Calculated properties

With DFT-r2SCAN, we obtain for Sr3GeO5 (space group P4/ncc) a F_vib including zero-point energy at 50 K of 54 meV per atom, a F_vib including zero-point energy at 100 K of 52 meV per atom, a F_vib including zero-point energy at 200 K of 38 meV per atom, a F_vib including zero-point energy at 298 K of 17 meV per atom, a F_vib including zero-point energy at 600 K of -89 meV per atom and a F_vib including zero-point energy at 1000 K of -286 meV per atom.